| Compound | Space group | Method | Result |
|---|---|---|---|
| CsRbLiPO4 | No. 62 | r2SCAN meta-GGA | formation enthalpy -2.45 eV atom⁻¹ |
| Ti24Ta2O53 | No. 5 | r2SCAN+U | volume per atom 11.4 Å3/atom |
| Ti9Ta3Sn3C8As3 | No. 6 | DFT (PBEsol) | G 51 GPa; E 135 GPa |
| ZrAuIn | F-43m | r2SCAN meta-GGA | volumetric mass density 9.90 g/cm3; formation energy with respect to competing phases -75 meV/atom; energy of cohesion 4.45 eV atom⁻¹ |
| Zr9C8 | No. 162 | r2SCAN meta-GGA | G 159 GPa; E 379 GPa |
| K2Ni2C6O15 | R-3c | r2SCAN+U | volume per atom 12.0 Å3/atom |
| Na2Sr3LaCuZn4Si5 | R3m | r2SCAN+rVV10 | flatness of the equilibrium crystal shape 4.9; surface area fraction of the dominant form on the equilibrium crystal shape 70 %; average surface energy of the equilibrium crystal shape 0.49 J m⁻²; E_form (5 nm NP) -0.301 eV atom⁻¹; particle sphericity from the Wulff construction 0.63 |
| WO2 | No. 87 | r2SCAN, with faces that a learned potential relaxed and DFT didn't | nanoparticle formation energy ΔEf at a size of 5 nm, using slab models relaxed only with a machine-learned interatomic potential -1.856 eV atom⁻¹ |